r2SCAN gives La3As2O (Immm) (remark: without LO-TO splitting) a highest zone-center phonon of 216 cm⁻¹.
PET-OMat-S (machine-learned potential) predicts that NbNiIrPt (Pmmm) (remark: without LO-TO splitting) has a highest zone-center phonon of 188 cm⁻¹.
PBEsol gives Cs2RbRhF6 (R-3) (+2.25% shear, axes [11-20] and [0001]) (remark: without LO-TO splitting) a highest zone-center phonon of 535 cm⁻¹.
rVV10 predicts that PbBrI (P2_1/m) (remark: without LO-TO splitting) has a highest zone-center phonon of 118 cm⁻¹.
HSE06 predicts that ordered Hf0.75Ti0.25C (Cmmm) (remark: without LO-TO splitting) has a highest zone-center phonon of 757 cm⁻¹.
HSEsol predicts that Y3AlC (Pm-3m) (remark: doubtful: differences from other cells or methods may come from unequal k-meshes, smearings or other settings; without LO-TO splitting) has a highest zone-center phonon of 350 cm⁻¹.
HSE06 predicts that Lu2ZrN3 (P-3m1) (remark: without LO-TO splitting) has a highest zone-center phonon of 553 cm⁻¹.
HSE06 predicts that LiCo2P2 (I4/mmm) (remark: without LO-TO splitting) has a highest zone-center phonon of 561 cm⁻¹.
PBEsol gives CsGeO6I (P312) (using the RbGeO6I cell parameters) (remark: without LO-TO splitting) a highest zone-center phonon of 699 cm⁻¹.
optB88-vdW gives Cu2Se (Pn-3m) (remark: without LO-TO splitting) a highest zone-center phonon of 322 cm⁻¹.
PBEsol gives TaRu5Si4 (P4/mmm) (pressure: 8 GPa) (remark: without LO-TO splitting) a highest zone-center phonon of 478 cm⁻¹.
rVV10 gives MoSnPtS6 (Cm) (remark: without LO-TO splitting) a highest zone-center phonon of 366 cm⁻¹.
PET-OMAD-S (machine-learned potential) gives VIr2Rh (P4/mmm) (ε_biax = +2% in the (110) plane, all other strains zero) (remark: without LO-TO splitting) a highest zone-center phonon of 201 cm⁻¹.
MACE-MPA-0 (machine-learned potential) predicts that In2GaPSb2 (P3m1) (using the In2GaAsSb2 cell parameters) (remark: without LO-TO splitting) has a highest zone-center phonon of 298 cm⁻¹.
SevenNet-l3i5+D3(BJ) (machine-learned potential) predicts that In6NP4As (R3) (remark: without LO-TO splitting) has a highest zone-center phonon of 384 cm⁻¹.
SevenNet-0 (machine-learned potential) gives Ba2ScBiO6 (R-3) (+1% biaxial strain in the (0001) plane) (remark: without LO-TO splitting) a highest zone-center phonon of 626 cm⁻¹.
PBEsol predicts that CuAl (Pm-3m) (remark: without LO-TO splitting) has a highest zone-center phonon of 252 cm⁻¹.
r2SCAN predicts that Rb2InSbTe4 (P2/m) (remark: without LO-TO splitting) has a highest zone-center phonon of 157 cm⁻¹.
HSE06+D3(BJ) gives POFCl2 (P2_1/c) (remark: without LO-TO splitting) a highest zone-center phonon of 1350 cm⁻¹.
PBEsol predicts that PdNi (Pm-3m) (remark: without LO-TO splitting) has a highest zone-center phonon of 226 cm⁻¹.
PET-OMat-S (machine-learned potential) predicts that Sc3Ti3In2 (Amm2) (remark: without LO-TO splitting) has a highest zone-center phonon of 250 cm⁻¹.
PBEsol gives Pb2PtSeS2 (C2/c) (remark: without LO-TO splitting) a highest zone-center phonon of 316 cm⁻¹.
PBEsol gives GePb2Te3 (P-3m1) (remark: without LO-TO splitting) a highest zone-center phonon of 141 cm⁻¹.
PET-MAD-S 1.6 (machine-learned potential) gives La2InSn (P4/mmm) (using the La2InGa cell parameters) (remark: doubtful: it relaxed to a cell whose proportions differ from the given one's by over 8%; without LO-TO splitting) a highest zone-center phonon of 126 cm⁻¹.